At the DFT-LDA level, a neutral B interstitial in Mg2ScZn9 (space group C2/m) (36-atom cell, from the pure elements) (remark: doubtful: it includes the strain energy of another functional's geometry) shows a defect formation energy of 2.16 eV.
At the r²SCAN+D3(BJ) level, a neutral C-site vacancy (2-fold site) in C4CaO4 (space group I41/amd) (vs. pure elements, 36 atoms/cell) shows a defect formation energy of 1.34 eV.
At the SevenNet-0 (machine-learned potential) level, a neutral O vacancy in MgCu6O8 (space group Fm-3m) (30-atom cell, from the pure elements) shows a defect formation energy of 1.66 eV.
At the DFT (r2SCAN) level, a neutral interstitial H atom in Au5In3 (space group Cmcm) (in the gold-rich limit, using a cell of 32 atoms) shows a defect formation energy of 0.57 eV.
According to DFT (r2SCAN), a neutral O-site vacancy (site 3 of 4) in AlGa2Li3O6 (space group Cm) (vs. pure elements, 36 atoms/cell) has a defect formation energy of 5.47 eV.
According to BEEF-vdW, a neutral Sn vacancy (next to 6 In and 6 Sn) in In4Sn5 (space group I4/mmm) (27-atom cell, In-rich) (remark: doubtful: it includes the strain energy of another functional's geometry) has a defect formation energy of 0.20 eV.
At the PET-OMat-S (machine-learned potential) level, a neutral Sc-site vacancy in BiScZr (space group I4/mmm) (vs. pure elements, 30 atoms/cell) shows a defect formation energy of 1.39 eV.
At the PET-OMat-S (machine-learned potential) level, a neutral C-site vacancy (site 1 of 3) in C5NNb6 (space group P-31m) (vs. pure elements, 36 atoms/cell) shows a defect formation energy of 0.51 eV.
According to vdW-DF-C09, a neutral Sn-site vacancy (11-fold site) in Ca2Pd3Sn2 (space group R3m) (vs. pure elements, 28 atoms/cell) (remark: doubtful: it includes the strain energy of another functional's geometry) has a defect formation energy of 1.90 eV.
At the DFT (PBEsol) level, a neutral I-site vacancy (site 2 of 3) in ordered Na0.8Li0.2I (space group R-3m) (vs. pure elements, 30 atoms/cell) shows a defect formation energy of 3.62 eV.
According to DFT (PBEsol), a neutral N-site vacancy (next to 2 Ge and 2 Sn) in Ge3N8SiSn2 (space group Imm2) (vs. pure elements, 28 atoms/cell) has a defect formation energy of 1.56 eV.
At the r²SCAN+SOC level, a neutral Cu-site vacancy (next to 9 Cu and 3 Mo) in Cu5Mo (space group R-3c) (in the copper-rich limit, using a cell of 36 atoms) (remark: doubtful: it includes the strain energy of another functional's geometry) shows a defect formation energy of 1.44 eV.